First-principles data

compound  space group  system  theory  remark  result  lab value
MgZnYSi2  Pmmm  -  PBEsol  -  cell volume per atom 18.2 Å^3/atom  -
LaAuSn  P63mc  -  PET-MAD-S 1.6 (machine-learned potential)  -  ΔEf -0.93 eV/atom  -
MgP₄ (magnesium tetraphosphide)  No. 14  5 GPa  optB88-vdW  -  theoretical band gap 0.42 eV  -
TiSe₂ (titanium diselenide)  No. 136  -  LDA+U  -  density of states within about 0.2 eV of the Fermi energy 0.134 states/eV per atom  -
AgNCO  No. 11  -  HSE06+D3(BJ)  -  ΔEf -0.21 eV/atom  formation enthalpy -21.2 kcal/mol (cyanate, single crystal)
NiAs-type ScTe  P63/mmc  -2% uniaxial strain along [1-100]  PBEsol  -  density of states within about 0.2 eV of the Fermi energy 0.810 states/eV per atom; Fermi-surface average of vF 3.164 10⁵ m/s  -
Ta₄GaC₂As  No. 187  -  HSE06  -  density of states within about 0.2 eV of the Fermi energy 0.255 states/eV per atom  -
SnSi₂  No. 74  -  PBEsol  -  cell volume per atom 24.0 Å^3/atom  -
CuPt-ordered InAlP₂  -  2 GPa  r2SCAN  -  relative volume change -2.392 %  -
Mg2V2O7  C2/m  -1% biaxial strain in the (100) plane  PBEsol  -  theoretical band gap 2.57 eV  -
LiHfPtTl  No. 216  -  PBEsol  without LO-TO splitting  highest-frequency Γ mode without LO–TO splitting 359 cm⁻¹  -
CuAl2Se3Cl  Cm  -  PBEsol  -  cell volume per atom 23.5 Å^3/atom  -
ZnAl₄Sb₄S  No. 160  +1.12% shear, axes [0001] and [1-100]  r2SCAN  -  theoretical smallest valence-to-conduction band gap at the same k-point 0.719 eV  -
TiCu₂Si  No. 123  -  PBEsol  -  (ρλ)_avg over directions 10.14 10⁻¹⁶ Ω m²; in-plane ρ0 × λ (⊥ c) 10.67 10⁻¹⁶ Ω m²; (ρλ)_c 9.216 10⁻¹⁶ Ω m²; ν (Hill average) 0.298; isotropic aggregate VP 6.248 km/s; isotropic aggregate VS 3.351 km/s  -
Sc₄CNO₂  No. 139  -  r2SCAN  -  unit-cell edge length a 4.522 Å; length of lattice vector c 8.971 Å; calculated density 4.307 g cm⁻³; mean nearest-neighbour distance 2.243 Å  -
Ba2InO3Br  P4/nmm  +2% biaxial strain in the (001) plane, other dimensions held  PBEsol+D3(BJ)  -  E_strained − E_unstrained 9.543 meV per atom; mean in-plane normal stress in the tension-positive convention 3.714 GPa  -
RbGeSbI₆  No. 149  -  r2SCAN  -  calculated density 4.082 g cm⁻³; mean nearest-neighbour distance 3.091 Å; unit-cell edge length a 7.758 Å; length of lattice vector c 8.126 Å; average of the 6 shortest interatomic distances from the Rb site 3.668 Å  -
LaAu₂ZnAl₂  No. 164  -  HSE06  -  theoretical band gap 0.00 eV  -
MoPtS₂Te₂  No. 156  -  r2SCAN+rVV10  without LO-TO splitting  highest-frequency Γ mode without LO–TO splitting 280 cm⁻¹  -
AlNbO₄ (aluminum niobate)  No. 216  -  PET-MAD-S 1.6 (machine-learned potential)  -  isotropic aggregate VP 7.520 km/s; isotropic aggregate VS 2.999 km/s; Debye temperature from elastic constants 353.2 K  -
TiNbO₄  No. 65  -  PBEsol+DMFT  -  largest long-lived d-shell local moment in the paramagnetic state 0.200 Bohr magnetons; largest instantaneous d-shell moment m_inst 1.444 Bohr magnetons; m*/m_band 1.188  -
BeHgCdS3  Imm2  -  rSCAN  -  hole effective mass (harmonic mean over directions) 0.363 m_e  -
Cr₂S₃Se  No. 156  2 GPa  LDA+U  without LO-TO splitting  highest-frequency Γ mode without LO–TO splitting 521 cm⁻¹  -
Cr₆MnCoSn₄  No. 107  -  LDA  -  density of states within about 0.4 eV of the Fermi energy 1.085 states/eV per atom; maximum spin magnetic moment on a single atom 0.041 Bohr magnetons; ΔH_mix relative to Cr₃MnSn₂ (P4mm) and Cr₃CoSn₂ (P4mm) -7.672 meV per atom  -